Q: What does rev-vdW-DF2 give for the SiH$_2$Cl–H bond-breaking step SiH$_3$Cl* → SiH$_2$Cl* + H* on Ni-terminated δ-Ni$_2$Si(100) (b < a < c) with 5.7 Cl nm⁻² preadsorbed (supercell area of 1.05 nm²) (remark: not checked against measurements; the layer rearranges into a higher form than its reference, and a lower one may exist)?
A: The reaction energy at infinite separation of the adsorbed species is -0.23 eV.

Q: What does rev-vdW-DF2 give for the reaction CH3C(CH2)(CH3)NH2* → CH3C(CH)(CH3)NH2* + H* on W(110) (remark: not checked against measurements)?
A: The reaction energy at infinite separation of the adsorbed species is -0.73 eV.

Q: What does RPBE//r2SCAN+rVV10 give for the etch step (*Si)2(*SiCl)SiCl → the surface without it + SiCl2(g) (SiCl2 leaving, with its neighbour's Cl; doped with As; As in place of a subsurface Si, two bonds from the site) on Cl-terminated Si(100)-(2×1) (one Cl per dimer atom) (cell area 1.18 nm²) (remark: r2SCAN+rVV10 missed its lab check on desorption; a state is metallic, and so sensitive to the k-mesh; for the first to leave a perfect terrace; for very heavy doping, and the dopant's effect is uncertain by about 0.1 eV)?
A: The reaction energy to separated products is 3.39 eV.

Q: What does r2SCAN+rVV10//rev-vdW-DF2 give for the dissociation of adsorbed SiH$_4$ into adsorbed SiH$_3$ and H on Mo(110) with 2.3 preadsorbed Cp ligands per nm² (supercell area of 1.75 nm²) (remark: not checked against measurements; an adsorbed state may be short-lived; it may split as it lands)?
A: The reaction energy at infinite separation of the adsorbed species is -0.50 eV.

Task: estimate the rev-vdW-DF2 result for the reaction CF3C(O)O* → CF3CO* + O* on Ir(100) (remark: not checked against measurements).
Answer: reaction energy at infinite separation of the adsorbed species -0.17 eV

Q: What does r2SCAN+rVV10 give for the ligand transfer F* + AlCl(CH3)2 → CH3* + AlFCl(CH3), which hands CH3 to a top Al atom (originally bonded to 2 O and 2 F; already with 2 CH3 in place of as many F) on fluorinated alpha-Al$_2$O$_3$(0001), 10.2 F/nm² (1.37 nm² supercell) (remark: not checked against measurements; other bonds change too; the product has a lower form; the starting surface has a lower form)?
A: The reaction energy ΔE = E(separated products) − E(separated reactants) is 3.28 eV and the desorption energy of the volatile product is 2.56 eV.

Task: estimate the PBE0-D3(BJ) on r2SCAN+rVV10 geometries result for the reaction Si-O + H2S → Si-SH + H-O of one molecule with one Si-O bond in a-La$_2$Si$_2$O$_7$ (single site picked for low TS energy, d(Si–O) = 1.61 Å, attacked Si coordination 4 O, leaving O coordination 1 Si + 2 La, angles to the bond at that O = 99°, 109°) (remark: the same calculation in r2SCAN+rVV10 missed its lab check on reaction energies; a learned potential made the glass; other bonds change too; the search is unsure in glasses with a metal; the attacked bond doesn't fully break).
Answer: product-state energy with the free molecule plus empty glass as the zero of energy (negative = more stable) 0.56 eV

Task: estimate the rev-vdW-DF2 result for the dissociation of adsorbed CH$_3$CH$_2$I into adsorbed C$_2$H$_5$ and I on Ru(0001) with 1.9 preadsorbed Cp ligands per nm² (supercell area of 1.59 nm²) (remark: not checked against measurements).
Answer: reaction energy at infinite separation of the adsorbed species -1.40 eV

Q: What does rev-vdW-DF2 give for the reaction Zr(N(CH3)2)* + H* → Zr* + HN(CH3)2* on Al-terminated D023-ZrAl3(110) (remark: this method puts whole depositions too far uphill)?
A: The reaction energy at infinite separation of the adsorbed species is 0.62 eV.

Task: estimate the RPBE//rev-vdW-DF2 result for the reaction CuI* + H* → Cu* + HI* on Al/Cu-terminated θ-CuAl2(101) (remark: this method puts whole depositions too far uphill).
Answer: reaction energy at infinite separation of the adsorbed species 1.47 eV

Q: What does HSE06-D3(BJ)//r2SCAN+rVV10 give for the etch step SF4(g) → F (on 1 Sn) + SF3 (on 1 O) (SF4 breaking its S-F bond) on bare (110) surface of rutile SnO$_2$ (cell area 1.29 nm²) (remark: not checked against measurements; sensitive to the slab's thickness)?
A: The reaction energy ΔE$_r$ (product relative to isolated reactants) is -1.97 eV.

Q: What does rev-vdW-DF2//r2SCAN+rVV10 give for the reaction O-H* + AlEt3 → O-AlEt2* + C2H6 (first ligand exchange) on hydroxylated monoclinic ZrO$_2$($\bar{1}$11) surface bearing 4.5 bridging OH per nm² (cell area 1.33 nm²) (remark: not checked against measurements)?
A: The reaction energy after byproduct desorption, relative to the separated reactants is -3.09 eV, the reaction energy from isolated reactants to adsorbed products (before desorption) is -3.30 eV and the E$_{des}$ of the gas-phase product is 0.20 eV.